LAK gives Ga3PAs2 [No. 186] (+1.6% (10-10) biaxial strain) a m_e* of 0.32 m₀.
r²SCAN+rVV10 gives open-framework Si (Si24) [Cmcm] (-1.5% biaxial strain in the (100) plane) a m_e* of 0.28 m₀. As measured, unstrained Si (phase not stated) has an electron mass of 0.19 m_e (smallest effective mass).
r²SCAN predicts that ordered GaP0.25As0.75 [No. 7] (+1% (010) biaxial strain) has a m_e* of 0.07 m₀. In experiments on GaP0.25As0.75 (alloy, F-43m), the electron mass is 0.15 m_e (5.7e+18 carriers per cm³, 300 K, n-type, reflectivity and Faraday rotation).
optB88-vdW predicts that ordered Sc0.5In0.5N [No. 166] (uniaxial [0001] strain of -1.5%) has a m_e* of 0.76 m₀.
GGA-PBE predicts that Ge3Si3N8 [R-3m] (+1% biaxial strain in the (0001) plane) has a m_e* of 0.33 m₀.
r²SCAN+rVV10 gives PbZr3O4H6 [Fm-3m] (at 12 GPa) a m_e* of 1.07 m₀.
GGA-PBEsol predicts that Mg2ScAl3O8 [No. 166] has a m_e* of 0.44 m₀.
DFT-LDA predicts that BeCdSSe [No. 160] has a m_e* of 0.18 m₀.